First-principles data

We ran r2SCAN+rVV10 on rescaled rev-vdW-DF2 geometries on penetration of atomic chlorine into the silicon-terminated (011) surface of IrSi (axes b < a < c, 1.3 Cl atoms/nm², from its most stable site on the surface to that up to 2.15 Å deep) (remark: not checked against measurements; a whole plane shifted sideways, so it may depend on the slab's size; the saddle leads to a state with a displaced host atom) and found that its ZPE-uncorrected overall barrier is 7.45 eV. We ran DFT-HSE06 on a La–La defect pair (La_Hf–La_Hf) in hafnon (hafnium silicate) (charge -1, spin 1/2, about C2h symmetry, nucleus: Hf with 8 O at 2.07 to 2.33 Å, 4.51 Å from the atom with the most spin, mean of 2 alike) (remark: the isotropic part lacks core polarization) and found that its ¹⁷⁷Hf A-tensor eigenvalue of smallest magnitude is -2.22 MHz, its intermediate-magnitude principal value of the ¹⁷⁷Hf hyperfine tensor is 2.33 MHz and its ¹⁷⁷Hf principal hyperfine coupling constant (largest in magnitude) is -2.93 MHz.